[LDA] C4H4O2 (space group P21), at 0.5 GPa: electron band mass = 1.82 m_0
[r2SCAN] ZrGe2Si3N8 (space group Cc) (remark: doubtful: two programs disagree under PBEsol): electron band mass = 0.45 m_0
[r2SCAN] magnesium acetylide (MgC2) (space group P42/mnm, tetragonal), -0.75% biaxial strain in the (110) plane: electron band mass = 0.42 m_0
[LDA] germanium tetrabromide (GeBr4) (space group I-42m, tetragonal): electron band mass = 0.88 m_0
[LDA] C3H8ClNO4 (space group P21/c, monoclinic), at 3 GPa: electron band mass = 1.37 m_0
[PBEsol] SrMgO4 (space group C2), +1% biaxial strain in the (100) plane: electron band mass = 1.31 m_0
[PBEsol+D3(BJ)] InGaS2Se (space group Cmc21, orthorhombic): electron band mass = 0.15 m_0
[PBEsol] ordered Cs2.5Li0.5Sb0.5As0.5 (space group R3m, rhombohedral): electron band mass = 0.18 m_0
[r2SCAN] hexagonal cadmium telluride, -0.8% biaxial strain in the (10-10) plane: electron band mass = 0.09 m_0 [observed: unstrained CdTe (F-43m): electron mass = 0.11 m_e (density-of-states)]
[LDA] TlHBr2 (space group I4/mcm, tetragonal): electron band mass = 0.30 m_0
[r²SCAN+D3(BJ)] TiHf2S5Se (space group Cm, monoclinic) (remark: doubtful): electron band mass = 0.64 m_0
[r2SCAN] RbGeCl3 (space group R-3): electron band mass = 1.18 m_0
[r2SCAN] hexagonal strontium nickelate (space group P63/mmc, hexagonal), +3% uniaxial strain along [1-100], other dimensions held (remark: doubtful): electron band mass = 1.49 m_0
[PBEsol] BaGaBO4 (space group Pnma), on the lattice of PbGaBO4: electron band mass = 0.50 m_0
[AM05] ordered Mg0.25Cd0.25Zn0.25Hg0.25Te (space group Pmm2, orthorhombic): electron band mass = 0.07 m_0
[HSE06+D3(BJ)] C15H15N3O2 (space group P-1, triclinic), at 4 GPa: electron band mass = 1.78 m_0
[optB88-vdW] C3Br5AuClN (space group P21/m) (remark: doubtful: the cell's symmetry or starting geometry may have kept it from a lower structure): electron band mass = 1.64 m_0
[r²SCAN+rVV10] PtSe5SF2 (space group P1), on the lattice of NiSe5SF2: electron band mass = 0.72 m_0
[HSE06] In4Al3N7 (space group R3m): electron band mass = 0.20 m_0
[LDA] yttrium scandium gallium nitride YSc2Ga3N6 (space group Cm, monoclinic), on the lattice of YSc2In3N6 (remark: doubtful: a control may not isolate what it is meant to, or may not be quite as described): electron band mass = 0.21 m_0
[r²SCAN+D3(BJ)] C4H10N2O4 (space group P212121), -1% biaxial strain in the (001) plane: electron band mass = 3.19 m_0
[PBEsol] InSbF6 (space group C2/m, monoclinic) (remark: doubtful): electron band mass = 0.54 m_0
[BEEF-vdW] Hf2TeSe6 (space group P-31m): electron band mass = 1.03 m_0
[r²SCAN+D3(BJ)] C7H3ClN2O2 (space group P-1), at 4.5 GPa (remark: doubtful): electron band mass = 4.21 m_0
[HSE06] copper manganese indium sulfide CuMn2InS4 (space group I-42m, tetragonal), on the lattice of CuMn2InSe4: electron band mass = 0.25 m_0
[r2SCAN] ordered Al2Sn0.5Si0.5Te (space group I-4, tetragonal), on the lattice of Al4SnSiSe2: electron band mass = 0.30 m_0
[r²SCAN+D3(BJ)] ordered In0.25Ga0.75S (space group R3m, rhombohedral), at 2 GPa: electron band mass = 0.53 m_0
[AK13] ZnAl3AsTe4 (space group P1) (remark: doubtful): electron band mass = 0.51 m_0
[LDA] C12H12S4 (space group P21/c, monoclinic): electron band mass = 4.01 m_0
[PBEsol] scandium copper vanadium oxide ScCuV2O7 (space group C2, monoclinic) (remark: doubtful: it relaxed to a cell whose proportions differ from the given one's by over 8%): electron band mass = 2.01 m_0
[SOGGA11] C12H8AgN5O3 (space group C2, monoclinic) (remark: doubtful): electron band mass = 3.61 m_0
[LDA] half-Heusler TiNiGe (space group F-43m), +2.4% uniaxial strain along [111]: electron band mass = 0.88 m_0